DFT results

* Nb atom dissolved interstitially in amorphous InGaZnO4, charge state +5, averaged over cells: DFT-r2SCAN (remark: not checked against measurements; a learned potential made the glass; a saddle is unconfirmed; a lower path may be missing) overall barrier to travel 10 Å from the most stable position 5.04 eV
* dissociation of adsorbed N2H4 into 2 NH2* on Ru(10-15) precovered with 1.8 EtCp nm⁻², lateral cell area: 1.69 nm²: rev-vdW-DF2 N–N distance at the transition state (breaking bond) 1.76 Å, absolute value of the transition-state imaginary frequency, frozen slab 489 cm^-1, Bader charge on the adsorbate in the transition state (net) -0.07 e, change in forward activation energy on including zero-point energy -0.09 eV